DFT results

r²SCAN+rVV10 run on Cs2GeCl4 (C2/m), (201) surface finished: γ_surf = 0.2 J/m^2
DFT-r2SCAN run on Nd6 O7 Se2 (P-3m1, no. 164), (01-16) face finished: γ_surf = 0.7 J/m^2
r²SCAN+rVV10 run on Al1 Ge1 Se3 (R-3, no. 148), (0001) face finished: γ_surf = 0.1 J/m^2
DFT-r2SCAN run on Mn1 Pd7 (Fm-3m, no. 225), (1 1 0) face finished: γ_surf = 1.8 J/m^2
r²SCAN+rVV10 run on Mg3 Se1 Te2 (Cmc2_1, no. 36), (0 1 0) face finished: γ_surf = 0.5 J/m^2
DFT-r2SCAN run on Pd3 Y4 (I-43d, no. 220), (3 2 1) face finished: γ_surf = 1.1 J/m^2
DFT-r2SCAN run on Ba4 Ca4 F19 H5 Sr4 (C2, no. 5), (3 1 4) face finished: γ_surf = 0.6 J/m^2
DFT-r2SCAN run on Ba12 Pd1 S28 Zn11 Zr2 (Fmm2, no. 42), (1 3 1) face (remark: perhaps lowered by a distortion) finished: γ_surf = 0.6 J/m^2
r²SCAN+rVV10 run on Ca1 Cs2 I6 Sn1 (P2_1/c, no. 14), (1 0 1) face finished: γ_surf = 0.3 J/m^2
DFT-r2SCAN run on Ba2Fe2O5 (P4/mmm), (103) surface finished: γ_surf = 0.8 J/m^2
DFT-r2SCAN run on Ge3 La5 (P6_3/mcm, no. 193), (10-10) face finished: γ_surf = 0.9 J/m^2
r²SCAN+rVV10 run on Ag1 I4 Tl3 (Pmmn, no. 59), (1 0 0) face (remark: perhaps lowered by a distortion) finished: γ_surf = 0.3 J/m^2
DFT-r2SCAN run on Li3 Se4 V1 (I-42m, no. 121), (0 0 1) face (remark: may be polar) finished: γ_surf = 0.8 J/m^2
r²SCAN+rVV10 run on Ag2 Ge1 Hg1 S1 Se3 (Cm, no. 8), (1 1 0) face finished: γ_surf = 0.4 J/m^2
DFT-r2SCAN run on Ga1 In4 Mg3 (I4/mmm, no. 139), (1 1 0) face finished: γ_surf = 0.5 J/m^2
DFT-r2SCAN run on Ba16 Cu1 Hf3 O24 (P-1, no. 2), (0 1 1) face finished: γ_surf = 0.8 J/m^2